{"formula": "ScAlAs2", "sg": "No. 156", "xc": "HSE06+D3", "total magnetic moment per atom [Bohr magnetons per atom]": 0.00}
{"formula": "TiSe2", "sg": "P-3m1", "xc": "DFT (PBE)", "total magnetic moment per atom [Bohr magnetons per atom]": 0.00}
{"formula": "ThPt2Al3", "sg": "No. 191", "xc": "r2SCAN meta-GGA", "formation energy from the elements [eV/atom]": -1.08}
{"formula": "surface of H–Si–Si(O)(O)–OCH3 dimers strained by −0.5%", "xc": "DFT (PBE)", "destabilisation due to strain and steric congestion [eV per dimer]": 0.72, "ionization energy [eV]": 3.96}